{"formula": "alpha-quartz SiO2", "sg": "P3221", "case": "Cd on Si's site, net spin 1 μB at charge -1 and 0 μB at charge -2", "xc": "HISS", "remark": "the carrier changes its orbital on the way; from an extrapolated curve; such barriers missed their lab check, and real ones can be far lower", "hole capture barrier Eb (classical, CCD, initial charge state q = -2) [eV]": 1.31}
{"formula": "beta-Si3N4", "case": "zinc at the silicon position (Zn_Si), spin magnetic moments of 1 and 2 μB in charge states +1 and 0, respectively", "xc": "DD-r2SCAN", "remark": "the spin is unsure; a lower electronic state was found; one vibration describes it poorly; from an extrapolated curve; such barriers missed their lab check, and real ones can be far lower", "hole capture barrier Eb (classical, CCD, initial charge state q = 0) [eV]": 0.43}
{"formula": "wurtzite GaN", "case": "gallium antisite on the nitrogen site (Ga_N), spin magnetic moments of 2 and 3 μB in charge states +2 and +1, respectively", "xc": "DD-r2SCAN", "remark": "the carrier changes its orbital on the way; from an extrapolated curve; such barriers missed their lab check, and real ones can be far lower", "hole capture barrier Eb (classical, CCD, initial charge state q = +1) [eV]": 0.21}
{"formula": "monoclinic ZrO2", "sg": "P21/c", "case": "Si on Zr's site, net spin 0 μB at charge 0 and 1 μB at charge -1, in a metastable form at charge 0", "xc": "DFT (r2SCAN)", "remark": "from an extrapolated curve; such barriers missed their lab check, and real ones can be far lower", "electron capture barrier Eb (classical, CCD, initial charge state q = 0) [eV]": 0.32, "Marcus electron-capture barrier, q = 0 [eV]": 0.23}
{"formula": "A-type La2O3", "case": "zinc at the lanthanum position (Zn_La), spin magnetic moments of 1 and 0 μB in charge states -2 and -3, respectively", "xc": "hybrid DFT (HSE06)", "remark": "one charge is never the lowest (negative U); such barriers missed their lab check, and real ones can be far lower", "electron capture barrier Eb (classical, CCD, initial charge state q = -2) [eV]": 0.03, "Marcus electron-capture barrier, q = -2 [eV]": 0.03}
{"formula": "4H-SiC", "case": "silicon self-interstitial (Si_i), spin magnetic moments of 1 and 0 μB in charge states +1 and 0, respectively", "xc": "DD-r2SCAN", "remark": "a lower state was found; one charge is never the lowest (negative U); from an extrapolated curve; such barriers missed their lab check, and real ones can be far lower", "hole capture barrier Eb (classical, CCD, initial charge state q = 0) [eV]": 1.58}
{"formula": "zinc blende GaP", "case": "ruthenium at the gallium position (Ru_Ga), spin magnetic moments of 1 and 2 μB in charge states 0 and -1, respectively", "xc": "DFT (r2SCAN)", "remark": "the spin is unsure; from an extrapolated curve; such barriers missed their lab check, and real ones can be far lower", "electron capture barrier Eb (classical, CCD, initial charge state q = 0) [eV]": 0.39, "hole capture barrier Eb (classical, CCD, initial charge state q = -1) [eV]": 1.68}
{"formula": "Ge-I", "case": "nickel at a substitutional site (Ni_Ge), spin magnetic moments of 1 and 2 μB in charge states -1 and -2, respectively", "xc": "hybrid DFT (HSE06)", "remark": "the spin is unsure; such barriers missed their lab check, and real ones can be far lower", "electron capture barrier Eb (classical, CCD, initial charge state q = -1) [eV]": 0.43, "Marcus electron-capture barrier, q = -1 [eV]": 0.48, "Marcus-theory energy barrier to hole capture, initial charge -2 [eV]": 0.33}